First-principles data

## Au2RhIn in P4mm
r²SCAN results
calculated electronic band gap: 0.00 eV

## NaMnO2 in Pmmn
r²SCAN+U results
G-modulus: 71 GPa
Young's modulus of elasticity: 173 GPa

## Ba3Sn2 in P4/mbm, (301) surface
r²SCAN results
surface energy σ: 0.48 J/m^2

## SiTeS in P21/c, P on S's site
r²SCAN+rVV10, against HSE06's band edges results
deepest defect level measured from the nearest band edge: 1.25 eV
E_A − E_V of the dopant: 1.42 eV

## SrLaNi8B2(10-12) surface in P6/mmm, no spin
r²SCAN results
surface energy σ: 1.74 J/m^2

## Rb5O2F in Cmcm
r²SCAN results
formation energy: -1.46 eV/atom

## La3NiPt(01-15) surface in R3, no spin
r²SCAN results
surface energy σ: 0.81 J/m^2

## Bi2GeTe4(0001) surface in R-3m
r²SCAN+rVV10 results
EA (semi-local DFT): 4.26 eV
semilocal ionization energy: 4.87 eV

## CoGa14AlO24 in P1
r²SCAN results
G-modulus: 84 GPa
Young's modulus of elasticity: 219 GPa

## Rb3Ag3Bi2 in R-3m
r²SCAN+rVV10 results
compression modulus: 20 GPa

## CeMn4Al8 in I4/mmm
r²SCAN results
formation energy: -0.35 eV/atom

## LiMgCuAl in F-43m
PBEsol results
formation energy: -0.19 eV/atom